We ran LAK on r2SCAN geometries on an O atom (of a hydroxyl; neighbours Ga at 1.89 Å (which has 4 O), Zn at 2.02 Å (4 O); H at 0.966 Å; 0.97 Å from the defect) at an O vacancy holding two H (charge +2; as one H on metal and a hydroxyl; the missing O was bonded to 2 In and 1 Zn; nearest metals In at 2.0 Å, Zn at 2.5 Å, Zn at 2.8 Å, Zn at 3.7 Å and Ga at 4.0 Å) in low-density non-crystalline InGaZnO4 (mass density 4.75 g/cm³) (remark: such values missed their lab check; a learned potential made the glass; includes a lasting rearrangement of the glass) and found that its ¹⁷O quadrupole coupling C_Q (eQV_zz/h) is -7.14 MHz and its EFG asymmetry parameter η is 0.61.